DFT results

- short-circuited capacitor of orthorhombic Pca2_1 Hf$_{0.5}$Zr$_{0.5}$O$_{2}$(001) with ZrN(001) electrodes, 8 cation planes thick, ordered alloy, rock-salt ZrN strained to fit the film, abrupt single-domain model, polarization counted from cubic fluorite, at the interface that the polarization points toward: r2SCAN+rVV10 (remark: not checked against measurements) density of atomic contacts across the interface between film-side O and electrode-side Zr 7.6 per nm², shortest distance from a film oxygen atom to an electrode zirconium atom 2.13 Å, average contact length d$_{avg}$ from oxygen in the film to zirconium in the electrode 2.15 Å, density of atomic contacts across the interface between film-side Hf and electrode-side N 3.8 per nm², shortest distance from a film hafnium atom to an electrode nitrogen atom 2.33 Å, average contact length d$_{avg}$ from hafnium in the film to nitrogen in the electrode 2.36 Å